{"formula": "Rb2Dy4Cu4S9", "sg": "C2/m", "xc": "r²SCAN shifted to the HSE06 gap", "index of refraction at 589 nm along a principal axis tilted 17° from a": 2.59, "RI at 589 nm (along b)": 2.64, "refractive index at 589 nm at 36° to the c axis": 2.75}